DFT results

1. triclinic C7H12Li2O11S (P-1): r2SCAN+rVV10 distance to the next valence band 0.08 eV
2. orthorhombic Li1 Pa1 S5 Sr2 (Cmc2_1): r2SCAN+rVV10 mean Bader charge (Li) 0.88 e, mean Bader charge (Sr) 1.54 e, mean Bader charge (Pa) 2.31 e, mean Bader charge (S) -1.26 e
3. monoclinic Al4 Ga3 Nb2 (C2/m): r2SCAN electrons per atom (filled shells, Nb 4d) 4.7, band centre from the Fermi level (filled shells, Nb 4d) -2.23 eV, electrons per atom (filled shells, Ga 4s) 1.0, band centre from the Fermi level (filled shells, Ga 4s) -6.64 eV, electrons per atom (filled shells, Ga 4p) 2.0, band centre from the Fermi level (filled shells, Ga 4p) -4.08 eV
4. orthorhombic Au2 Si4 Y3 Zn2 (Immm): r2SCAN mean interband ε2 from 800 to 2500 nm 24
5. hexagonal Ge1 Ir1 V1 (P-6m2): r2SCAN sizes of spin moments (with spin-orbit coupling, V) 1.62 μB
6. hexagonal S8 Ta4 Ti1 (P6_3/mmc): r2SCAN sizes of spin moments (with spin-orbit coupling, Ti) 0.63 μB
7. Hf2Mo3Al4 (Fmmm): r2SCAN formation energy -0.29 eV per atom
8. monoclinic Ge2 Pd5 (C2/c): r2SCAN states at the Fermi level 0.30 per eV per atom
9. tetragonal As1 Pd5 Zr1 (P4/mmm): r2SCAN colour CIELAB (L*) 81, colour CIELAB (a*) -1, colour CIELAB (b*) 6, colour CIELAB (C*) 6
10. monoclinic Au4 Ba8 Ca1 (C2/m): r2SCAN theoretical band gap 0.00 eV
11. orthorhombic Na2(NH3)3BC3N3 (Cmc2_1): r2SCAN+rVV10 mean Bader charge (Na) 0.88 e, mean Bader charge (B) 1.71 e, mean Bader charge (C) 0.34 e, mean Bader charge (N) -1.33 e, mean Bader charge (H) 0.39 e
12. Mg2NiRh5B2 (P4/mbm): r2SCAN magnetisation 0.14 T, spin polarisation at Fermi level -9 %